Calculated properties

When body-centered cubic Ni is calculated with DFT (PBE) (remark: doubtful: the cell is unstable against strain in DFT), the elastic modulus C11 is 143.9 GPa, the elastic modulus C12 is 213.5 GPa and the elastic modulus C44 is 153.2 GPa. We ran WC on the lead zirconium titanium oxide Pb3ZrTi2O9 (Pmm2, #25) (-1% (001) biaxial strain) and found that its computed VBM–CBM gap is 2.05 eV.